r²SCAN+rVV10 predicts that zincblende ZnO with 2.08% Hf and 2.08% charge-compensating vacancies on the cation sublattice (fully relaxed Zn₄₆HfO₄₈ supercell, one special quasi-random structure) (remark: not checked against measurements) has a cell parameter a of 4.549 Å. DFT-HSE06 predicts that wurtzite GaN with 37.5% Zn and 12.5% Mo on the cation sublattice (fully relaxed Ga₂₄Zn₁₈Mo₆N₄₈ supercell, one special quasi-random structure) (remark: not checked against measurements; only r2SCAN+rVV10 found the lowest electronic state) has a cell parameter a of 3.259 Å and a cell parameter c of 5.254 Å. r²SCAN+rVV10 gives the planar-constrained layered hexagonal phase of Al₀.₆₇Sc₀.₃₃N with 2.08% of the cations replaced by Si and 2.08% of the anions by C (fully relaxed Al₃₁Sc₁₆SiCN₄₇ supercell, one special quasi-random structure) (remark: not checked against measurements) a cell parameter a of 3.422 Å and a cell parameter c of 4.301 Å. DFT (LDA) gives rock-salt MgO with 1 Ti on Mg sites and 1 Mg vacancy in a 16-formula-unit supercell (minimum-energy configuration among those sampled, fully optimized, I4/mmm symmetry, a ≤ b ≤ c in pseudocubic notation) (remark: not checked against measurements) a lattice parameter along the a axis of 4.159 Å, a lattice constant b of 4.159 Å, a unit-cell edge length c of 4.179 Å and a V/Z of 18.07 Å3. DFT-r2SCAN predicts that cubic rocksalt (B1) AlN with lithium and phosphorus substituting 8.33% and 8.33% of the cations, respectively (fully relaxed Al₄₀Li₄P₄N₄₈ supercell, one special quasi-random structure) (remark: not checked against measurements) has a cell parameter a of 4.027 Å. DFT (LDA) predicts that ZrO₂ (orthorhombic, Pca21, polar) with 3.12% of the anions replaced by Se (Zr₃₂O₆₂Se₂ periodic cell, no epitaxial constraint, relaxed lattice) (remark: not checked against measurements) has a cell parameter a of 5.253 Å, a b of 5.060 Å and a cell parameter c of 5.049 Å. DFT-r2SCAN predicts that planar-constrained hexagonal h-Al₀.₆₇Sc₀.₃₃N with 16.7% of the cations replaced by Y (in-plane lattice fixed to that of wurtzite (0001) at +1% biaxial strain, one Al₂₄Sc₁₆Y₈N₄₈ special quasirandom structure) (remark: not checked against measurements) has a cell parameter a of 3.438 Å and a cell parameter c of 4.618 Å. r²SCAN+rVV10 gives layered hexagonal (held flat) AlN with Y on 33.3% of the cation sites (clamped to the wurtzite phase's (0001) plane at +2% biaxial strain, one quasi-random Al32Y16N48 cell) (remark: not checked against measurements) a cell parameter a of 3.413 Å and a cell parameter c of 4.739 Å. DFT-r2SCAN gives GaN:Ca,Si (8.33 and 8.33 cat%, respectively), layered hexagonal structure with the layers fixed flat (in-plane lattice fixed to that of wurtzite (0001) at -2% biaxial strain, one Ga₄₀Ca₄Si₄N₄₈ special quasirandom structure) (remark: not checked against measurements) a cell parameter a of 3.144 Å and a cell parameter c of 5.583 Å. DFT (LDA) gives zinc blende AlN with Fe on 16.7% of the cation sites (stress-free, one quasi-random Al40Fe8N48 cell) (remark: not checked against measurements; an electronic state is unsure) a cell parameter a of 4.351 Å. DFT-r2SCAN predicts that the planar-constrained layered hexagonal phase of Al₀.₆₇Sc₀.₃₃N with 4.17% of the cations replaced by Si and 4.17% of the anions by C (fully relaxed Al₃₀Sc₁₆Si₂C₂N₄₆ supercell, one special quasi-random structure) (remark: not checked against measurements) has a cell parameter a of 3.423 Å and a cell parameter c of 4.321 Å. DFT-r2SCAN predicts that Mg+W co-substituted GaN in the zinc blende structure (cation site fractions: Mg 12.5%, W 4.17%) (fully relaxed Ga₄₀Mg₆W₂N₄₈ supercell, one special quasi-random structure) (remark: not checked against measurements) has a cell parameter a of 4.541 Å.